r2SCAN+rVV10 gives CuGe₄Te₅ (I4/mmm, No. 139) a formation enthalpy of 0.0 eV per atom.
r2SCAN gives Ba3Ga4Ge4 (C2/m) a formation enthalpy of -0.5 eV per atom.
r2SCAN+rVV10 gives Rb₃CeDy₃Se₈ (R3̄m, No. 166) a formation enthalpy of -2.0 eV per atom.
r2SCAN gives TmAgHfS₄ (Imma, No. 74) a formation enthalpy of -1.7 eV per atom.
r2SCAN gives Ni4Cu (I4/m) a formation enthalpy of 0.0 eV per atom.
r2SCAN+rVV10 predicts that GdInI (P3̄m1, No. 164) has a formation enthalpy of -1.0 eV per atom.
r2SCAN predicts that Au₃Al (Immm, No. 71) has a formation enthalpy of -0.2 eV per atom.
r2SCAN+rVV10 gives SrCuMnTe₃ (Cmcm, No. 63) a formation enthalpy of -0.8 eV per atom.
r2SCAN predicts that BiMg₂GaO₆ (R3, No. 146) has a formation enthalpy of -2.0 eV per atom.
r2SCAN+rVV10 predicts that Ba₃MnThS₆ (R3̄c, No. 167) has a formation enthalpy of -2.2 eV per atom.
r2SCAN+rVV10 gives NbW₂MoS₈ (Pmm2, No. 25) a formation enthalpy of -1.0 eV per atom.
r2SCAN gives K₄Pa₃NpO₁₂ (Im3̄m, No. 229) a formation enthalpy of -3.3 eV per atom.
r2SCAN+rVV10 gives Ba₅Au₂O₂ (C2/m, No. 12) a formation enthalpy of -1.5 eV per atom.
r2SCAN predicts that Cu₂AgAu (Cm, No. 8) has a formation enthalpy of 0.0 eV per atom.
r2SCAN gives Cs₈ZrMo₆O₂₄ (C2/m, No. 12) a formation enthalpy of -2.4 eV per atom.
r2SCAN predicts that Ba₃Pu₄O₁₂ (Im3̄, No. 204) has a formation enthalpy of -3.2 eV per atom.
r2SCAN predicts that CsHg(NO₃)Cl₂ (P6₃/mmc, No. 194) has a formation enthalpy of -1.0 eV per atom.
r2SCAN predicts that Pd₅AgP₂ (Immm, No. 71) has a formation enthalpy of -0.4 eV per atom.
r2SCAN predicts that Cu₁₅Nb₂V₃S₂₀ (P4̄2m, No. 111) has a formation enthalpy of -0.7 eV per atom.
r2SCAN+rVV10 predicts that C₁₈H₁₂Cl₃OP (P1̄, No. 2) has a formation enthalpy of -0.1 eV per atom.
r2SCAN predicts that Ca₂Pt₃GeSi₄ (P4̄m2, No. 115) has a formation enthalpy of -0.8 eV per atom.
r2SCAN gives PuIrH3 (P-1) a formation enthalpy of -0.6 eV per atom.
r2SCAN predicts that Y₂Pd₃CuGa₄ (P4̄m2, No. 115) has a formation enthalpy of -0.7 eV per atom.
r2SCAN predicts that V4Cr2Ge3C3 (C2/c) has a formation enthalpy of -0.4 eV per atom.
r2SCAN predicts that Zr₃NiPd₃As₄ (Pm, No. 6) has a formation enthalpy of -0.9 eV per atom.
r2SCAN+rVV10 gives Ba₂InZrSe₅ (Cmc2₁, No. 36) a formation enthalpy of -1.7 eV per atom.
r2SCAN predicts that Sc6In5Sn (Immm) has a formation enthalpy of -0.6 eV per atom.
r2SCAN gives SrAgSn2 (Cmcm) a formation enthalpy of -0.5 eV per atom.
r2SCAN gives NbW₃Fe₈ (P3m1, No. 156) a formation enthalpy of 0.1 eV per atom.
r2SCAN predicts that VFe4Ga3 (Fmmm) has a formation enthalpy of -0.1 eV per atom.
r2SCAN+rVV10 predicts that potassium lutetium sulfide (P6₃/mmc, No. 194) has a formation enthalpy of -2.2 eV per atom.
r2SCAN gives Sc₅SbSe₄ (Immm, No. 71) a formation enthalpy of -1.7 eV per atom.